First-principles data

Q: What does r2SCAN with hybrid band edges give for amorphous LaNbO4 on GaN (remark: a learned potential made the glass)?
A: The hole barrier is 0.869 eV.

Q: What does r2SCAN+rVV10 with HSE06 band edges give for the PbI<sub>2</sub> monolayer/Os(0001) interface (remark: the sheet didn't stay whole; this method failed a lab check: a barrier's change between two contacts, against spectra)?
A: The hole barrier is 2.08 eV.

Q: What does r2SCAN+rVV10 with HSE06 band edges give for TiSe(10-10)/Bi<sub>2</sub>O<sub>2</sub>Te(112) (remark: this method failed a lab check: a barrier's change between two metals on one substrate)?
A: The hole barrier is 0.455 eV.

Task: estimate the r2SCAN+rVV10 with HSE06 band edges result for NbSe<sub>2</sub>(0001)/Bi<sub>2</sub>Se<sub>3</sub>(0001) (remark: this method failed a lab check: a barrier's change between two metals on one substrate).
Answer: hole barrier 0.121 eV

Task: estimate the r2SCAN+rVV10 with HSE06 band edges result for Im-3m Ta(110) on I4mm Pb2ZrTiO6(110) [perovskite (100)] (remark: this method failed a lab check: a barrier's change between two metals on one substrate).
Answer: hole barrier 3.10 eV

Q: What does r2SCAN with HSE06 band edges give for the Al<sub>3</sub>Be–a-ZrO<sub>2</sub> interface (remark: a learned potential made the glass; doubtful)?
A: The hole barrier is 4.22 eV.

Task: estimate the r2SCAN with HSE06 band edges result for the Ti<sub>3</sub>Lu–a-ZrO<sub>2</sub> interface (remark: a learned potential made the glass; doubtful).
Answer: hole barrier 4.30 eV

Task: estimate the r2SCAN with HSE06 band edges result for the Sb<sub>3</sub>Pt–a-ZrO<sub>2</sub> interface (remark: a learned potential made the glass; doubtful).
Answer: hole barrier 3.23 eV